{"formula": "HfSi", "sg": "Cmcm", "xc": "r²SCAN", "magnetic moment [μB/atom]": 0.00}
{"formula": "zircon-type SmVO4", "xc": "r²SCAN", "remark": "4f moments left out", "magnetic moment [μB/atom]": 0.00}
{"formula": "Os4B4H", "sg": "P-3m1", "xc": "r²SCAN", "magnetic moment [μB/atom]": 0.00}
{"formula": "CsPbClF2", "sg": "P4mm", "xc": "r²SCAN", "magnetic moment [μB/atom]": 0.00}
{"formula": "K11Na10Cl21", "sg": "C2/m", "xc": "r2SCAN+rVV10", "magnetic moment [μB/atom]": 0.00}
{"formula": "VAl3B4", "sg": "R-3m", "xc": "r²SCAN", "magnetic moment [μB/atom]": 0.00}
{"formula": "Li2CoRhS4", "sg": "P-3m1", "xc": "r²SCAN", "magnetic moment [μB/atom]": 0.00}
{"formula": "Ca3IrPt2Cd3", "sg": "P-62m", "xc": "r²SCAN", "magnetic moment [μB/atom]": 0.00}
{"formula": "TaPd2", "sg": "Immm", "xc": "r²SCAN", "magnetic moment [μB/atom]": 0.00}
{"formula": "IrSi3P3", "sg": "Cm", "xc": "r2SCAN+rVV10", "magnetic moment [μB/atom]": 0.00}
{"formula": "Al2BP2O8(PO4)", "sg": "I-4", "xc": "r²SCAN", "magnetic moment [μB/atom]": 0.00}
{"formula": "Ce2SbON", "sg": "P42/mmc", "xc": "r²SCAN", "magnetic moment [μB/atom]": 0.00}